{"compound": "Li₂CaSnSe₄", "space_group": "I4̄2m, #121", "method": "r2SCAN", "crystallographic density Dx [g cm⁻³]": 4.08, "formation energy ΔEcp relative to the most competing phases [meV per atom]": 50, "atomisation energy per atom [eV atom⁻¹]": 3.58}
{"compound": "LiSb₂As", "space_group": "P4/mmm, #123", "method": "r2SCAN+rVV10", "crystallographic density Dx [g cm⁻³]": 5.86, "formation energy ΔEcp relative to the most competing phases [meV per atom]": 228, "atomisation energy per atom [eV atom⁻¹]": 2.62, "density of states at the Fermi energy [per eV per atom]": 0.39}
{"compound": "TlNi2S3", "space_group": "R-3m", "method": "r2SCAN", "crystallographic density Dx [g cm⁻³]": 5.92, "formation energy ΔEcp relative to the most competing phases [meV per atom]": -11, "atomisation energy per atom [eV atom⁻¹]": 3.86}
{"compound": "PtCuBe₂", "space_group": "I4/mmm, #139", "method": "r2SCAN", "crystallographic density Dx [g cm⁻³]": 10.80, "formation energy ΔEcp relative to the most competing phases [meV per atom]": 25, "density of states at the Fermi energy [per eV per atom]": 0.29}
{"compound": "KNa2VO4", "space_group": "P21/m", "method": "r2SCAN", "crystallographic density Dx [g cm⁻³]": 2.78, "atomisation energy per atom [eV atom⁻¹]": 4.72}
{"compound": "LiOsP", "space_group": "P4/nmm, #129", "method": "r2SCAN", "crystallographic density Dx [g cm⁻³]": 8.18, "formation energy ΔEcp relative to the most competing phases [meV per atom]": 5, "atomisation energy per atom [eV atom⁻¹]": 4.91, "density of states at the Fermi energy [per eV per atom]": 0.25}
{"compound": "inverse Heusler Fe₂CoAl", "method": "r2SCAN", "crystallographic density Dx [g cm⁻³]": 7.04, "formation energy ΔEcp relative to the most competing phases [meV per atom]": 68, "atomisation energy per atom [eV atom⁻¹]": 4.63, "density of states at the Fermi energy [per eV per atom]": 0.80}
{"compound": "AgCdAl8", "space_group": "R3m", "method": "r2SCAN", "crystallographic density Dx [g cm⁻³]": 4.35, "formation energy ΔEcp relative to the most competing phases [meV per atom]": 31, "atomisation energy per atom [eV atom⁻¹]": 3.25, "density of states at the Fermi energy [per eV per atom]": 0.31}
{"compound": "Ag₂ZnSnS₄ (AZTS)", "space_group": "Pna2₁, #33", "method": "r2SCAN+rVV10", "crystallographic density Dx [g cm⁻³]": 4.84, "formation energy ΔEcp relative to the most competing phases [meV per atom]": 12, "atomisation energy per atom [eV atom⁻¹]": 3.46, "experiment": "Ag2ZnSnS4 (pirquitasite, I-4): density = 4.822 g/cm³ (X-ray density, natural mineral)"}
{"compound": "K2Na2ZnP2", "space_group": "R-3m", "method": "r2SCAN+rVV10", "crystallographic density Dx [g cm⁻³]": 2.04, "formation energy ΔEcp relative to the most competing phases [meV per atom]": 34, "atomisation energy per atom [eV atom⁻¹]": 2.32}
{"compound": "KH₂PO₃S", "space_group": "Cm, #8", "method": "r2SCAN", "crystallographic density Dx [g cm⁻³]": 2.20}
{"compound": "SrZnF₄", "space_group": "I4₁/a, #88", "method": "r2SCAN", "crystallographic density Dx [g cm⁻³]": 4.41, "formation energy ΔEcp relative to the most competing phases [meV per atom]": 17, "atomisation energy per atom [eV atom⁻¹]": 4.53}
{"compound": "RuAs", "space_group": "Pnma", "method": "r2SCAN", "crystallographic density Dx [g cm⁻³]": 9.60, "formation energy ΔEcp relative to the most competing phases [meV per atom]": 32, "atomisation energy per atom [eV atom⁻¹]": 4.89, "density of states at the Fermi energy [per eV per atom]": 0.17}
{"compound": "LiSr₂Pt₂", "space_group": "Immm, #71", "method": "r2SCAN", "crystallographic density Dx [g cm⁻³]": 8.11, "formation energy ΔEcp relative to the most competing phases [meV per atom]": -8, "atomisation energy per atom [eV atom⁻¹]": 4.08, "density of states at the Fermi energy [per eV per atom]": 0.34}
{"compound": "SrCu2Zn", "space_group": "R-3m", "method": "PBEsol", "crystallographic density Dx [g cm⁻³]": 5.80, "density of states at the Fermi energy [per eV per atom]": 0.45}
{"compound": "NbN (niobium(III) nitride)", "space_group": "I4₁md, #109", "method": "r2SCAN", "crystallographic density Dx [g cm⁻³]": 8.17, "atomisation energy per atom [eV atom⁻¹]": 6.91, "experiment": "NbN (NaCl type, Fm-3m): density = 8.371 g/cm³ (298 K, theoretical, from lattice constants), cohesive energy = 7.49 eV per atom"}
{"compound": "YRh₂Zn₃", "space_group": "P6/mmm, #191", "method": "r2SCAN", "crystallographic density Dx [g cm⁻³]": 8.23, "formation energy ΔEcp relative to the most competing phases [meV per atom]": -2, "atomisation energy per atom [eV atom⁻¹]": 3.83, "density of states at the Fermi energy [per eV per atom]": 0.49}
{"compound": "HgF₂ (mercury difluoride)", "space_group": "Pnma, #62", "method": "r2SCAN+D4", "crystallographic density Dx [g cm⁻³]": 10.29, "formation energy ΔEcp relative to the most competing phases [meV per atom]": -221}
{"compound": "HfZrCu", "space_group": "I4mm", "method": "r2SCAN", "crystallographic density Dx [g cm⁻³]": 9.74, "atomisation energy per atom [eV atom⁻¹]": 5.46, "density of states at the Fermi energy [per eV per atom]": 0.483}
{"compound": "Li₃Be₂I₇", "space_group": "C2/m, #12", "method": "r2SCAN+rVV10", "crystallographic density Dx [g cm⁻³]": 4.20, "formation energy ΔEcp relative to the most competing phases [meV per atom]": 57, "atomisation energy per atom [eV atom⁻¹]": 2.85}
{"compound": "Tl₃Mn₅O₁₄", "space_group": "R3̄m, #166", "method": "r2SCAN+U", "crystallographic density Dx [g cm⁻³]": 7.82, "formation energy ΔEcp relative to the most competing phases [meV per atom]": 36}
{"compound": "NaSnBr₃ (sodium tin tribromide)", "space_group": "R3c, #161", "method": "r2SCAN+rVV10", "crystallographic density Dx [g cm⁻³]": 3.91, "atomisation energy per atom [eV atom⁻¹]": 3.00}
{"compound": "AuIn", "space_group": "P6₃/mmc, #194", "method": "r2SCAN", "crystallographic density Dx [g cm⁻³]": 11.58, "formation energy ΔEcp relative to the most competing phases [meV per atom]": -20, "atomisation energy per atom [eV atom⁻¹]": 3.19, "density of states at the Fermi energy [per eV per atom]": 0.41}
{"compound": "AuSe₂Cl", "space_group": "Cmcm, #63", "method": "r2SCAN+rVV10", "crystallographic density Dx [g cm⁻³]": 7.14, "formation energy ΔEcp relative to the most competing phases [meV per atom]": 5, "atomisation energy per atom [eV atom⁻¹]": 2.88, "density of states at the Fermi energy [per eV per atom]": 0.06}